Computed values

crystal	system	method	remark	energy change of reaction, final state = separated products [eV]	ΔE_rxn (adsorbed products, before desorption) [eV]	E_des of the gaseous product [eV]
H-covered Si(001)-2×1, with its top two layers of Ge	reaction H* + H* → H2(g) (recombinative desorption) with one atom from each of two neighbouring top atoms that aren't dimerised (GeH-H and GeH-H), lateral cell area of 2.36 nm²	HSE06-D3(BJ)//r2SCAN+rVV10	not checked against measurements	-0.01	-0.07	0.06